Calculated properties

crystal  space group  method  remark  mixing enthalpy with respect to C2/m Sr2As2O2Te3 and C2/m Sr2As2O2Se3 [meV/atom]
Sr2As2O2Te2Se  #12  PBEsol+D3(BJ)  doubtful: it includes the strain energy of another functional's geometry  -13.79